Computed values

| formula | space group | theory | density of states within about 0.4 eV of the Fermi level [states/eV per atom] |
|---|---|---|---|
| C3GeSi8 | P3m1 | revPBE+D3(BJ) | 0.203 |